Simulation summary

r2SCAN run on SnGe2Si5 (space group #156) finished: lattice constant a = 3.966 Å, lattice constant c = 13.12 Å, density = 3.759 g/cm³, mean distance to the nearest neighbour = 2.407 Å, shortest distance from Si to its first shell of neighbours = 2.356 Å, longest distance from Si to its first shell of neighbours = 2.603 Å